Calculations on rhombohedral Mn<sub>2</sub>Fe<sub>5</sub> (R-3m, #166) (+4.5% [0001] uniaxial strain) with MEAM (force field) yield a volume of 12.2 A^3/atom.
With GGA-PBE, we obtain for trigonal KAgBr<sub>2</sub> (P-3m1, #164) a C<sub>44</sub> of 4.32 GPa.
With HSE06 hybrid DFT, we obtain for tetragonal TiO<sub>2</sub> (P4<sub>2</sub>/nmc, #137) (constrained to the HfO<sub>2</sub> lattice) a theoretical bandgap energy of 3.12 eV. When unstrained TiO2 (phase not stated) is measured, the band gap is 3.03 eV (0 K, direct).
With r2SCAN meta-GGA, we obtain for HfTiO4 (Pmmm) (-2.4% uniaxial strain along [100]) an orientationally averaged effective hole mass (harmonic average) of 2.503 m_e, an E(ε) − E(0) of 8.703 meV per atom and a tension-positive uniaxial stress of -10.06 GPa.
Calculations on a sheet of CoCl2 (+1.5% uniaxial strain along a shortest lattice vector) with PW91 (remark: without LO-TO splitting) yield a highest Γ-point phonon frequency of 252 cm-1.
With r2SCAN meta-GGA, we obtain for hexagonal TaCuS<sub>2</sub> (P6<sub>3</sub>mc, #186) ((0001) biaxial strain, ε = +1.5%) an average DOS within approximately ±0.2 eV of the Fermi level of 0.028 states/eV per atom.
With GGA-PBEsol, we obtain for Mo3InSe3 (P63/m) (-3% biaxial strain in the (0001) plane, other dimensions held) a ⟨d<sub>NN</sub>⟩ of 2.668 angstrom, a shortest Mo nearest-neighbour distance of 2.580 angstrom and a longest Mo bond length in the first coordination shell of 2.711 angstrom.
With DFT-LDA, we obtain for trigonal VMoSe<sub>3</sub>S (P3m1, #156) (at 3 GPa) a density of states at the Fermi energy of 0.615 states/eV per atom, a maximum site-projected spin moment of 0.005 μ_B and a spin polarization near the Fermi level of -17.32 %.